Simulation summary

* amorphous In-Ga-Zn oxide (In:Ga:Zn = 2:3:1), O atom (bonded to 1 In, 1 Ga and 1 Zn; 2.99 Å from the defect) at an O vacancy (charge 0; the missing O was bonded to 1 In, 1 Ga and 1 Zn; nearest metals In at 1.8 Å, Ga at 2.0 Å, Zn at 2.2 Å, In at 3.3 Å and In at 3.5 Å): HSE06 on r2SCAN geometries (remark: such values missed their lab check; a learned potential made the glass; includes a lasting rearrangement of the glass) C_Q(¹⁷O) 4.34 MHz
* polar Pca2₁ phase of Hf0.5Zr0.5O2 with 6.25 cat.% Sc and Cl on 3.12% of anion sites, fully relaxed at zero stress, one Hf15Zr15Sc2O62Cl2 special quasirandom structure, uniform switching path that exchanges the polar and spacer layers: r2SCAN (remark: not checked against measurements) ferroelectric switching energy barrier 57.9 meV per formula unit, energy of the polarization-reversed state with respect to the starting state, for a fixed dopant arrangement 56.1 meV per formula unit, half the switched polarization along c 41.5 μC/cm2
* hydrogen interstitial defect in a-In-Ge-O, In/Ge = 5/1, charge state -1, H bonded to In (1.70 Å), closest O 2.52 Å away from H: r2SCAN (remark: a learned potential made the glass; this method's wavenumbers just missed their lab check) harmonic ν_max of H 1832 cm^-1, net Bader charge of H -0.34 e
* calcium-doped HfO2 in the polar Pca2_1 phase, Ca on 6.25% of cation sites with compensating V_O on 3.12% of O sites, film orientation (001), biaxial strain 0%, one Hf30Ca2O62 SQS, switching path: uniform, via Pbcm, oxygen through the cation planes: r2SCAN+rVV10 transition-state cell volume normalised by the number of cation sites 32.89 Å3, calculated bandgap (at the transition state) 3.89 eV